Computed values

compound & symmetry & system & method & remark & result \\
\hline
ZrPt$_6$Sn & P4/mmm & Ga$_{\mathrm{Sn}}$, sublattice concentration 1/4 & DFT (PBEsol) & - & DOS within ~0.4 eV of E$_F$ 0.356 states/eV per atom \\
TiCo6Si6 & P6/mmm & (10-11) surface, 10.9 Å film & DFT (r2SCAN) & doubtful & surface energy σ 2.2 J m⁻² \\
Cs2SeCl6 & Fm-3m & (110) surface, 3.6 Å film & HSE12s & - & computed lowest direct bandgap 3.977 eV \\
V$_2$WMo$_2$(0001) & R$\bar{3}$m & 17.7 Å slab & DFT (LDA) & doubtful: it includes the strain energy of another functional's geometry & surface energy σ 3.4 J m⁻² \\
beta-TeI & C2/m & ultrathin sheet, layer count 1 & HISS & - & ionization potential 6.7 eV \\
Ag$_3$Cu$_3$P$_2$S$_8$ & P1 & Au$_{\mathrm{Ag}}$ (site 3 of 3), sublattice concentration 1/6 & hybrid DFT (HSE06) & doubtful: the result may have an error that comes from the set-up or the analysis & average of the 4 shortest interatomic distances from the doping site 2.564 Å \\
Nb$_2$Te$_3$(0 1 0) & C2/m & 7.3 Å slab & MVS & - & DOS within ~0.2 eV of E$_F$ 0.389 states/eV per atom \\
Sc$_6$Ga$_2$O & Fm$\bar{3}$m & - & hybrid DFT (HSE06) & - & ΔE$_f$ -1.0 eV/atom \\
Mg$_2$Ni$_3$As & P6$_3$/mmc & Ag$_{\mathrm{Mg}}$, sublattice concentration 1/12 & PET-MAD-S 1.6 (machine-learned potential) & - & ΔE$_{sub}$ 0.9 eV \\
CrIr2 & Cmcm & (001) surface, 10.6 Å film & hybrid DFT (HSE06) & - & computed bandgap energy 0.0 eV \\
Pt$_3$In(0001) & P6$_3$/mmc & 4.6 Å slab & DFT (LDA) & - & DOS within ~0.2 eV of E$_F$ 1.081 states/eV per atom \\
MgBeSe$_2$(1 1 0) & I$\bar{4}$2d & 4.0 Å slab & MS1 & - & ionization potential 6.5 eV \\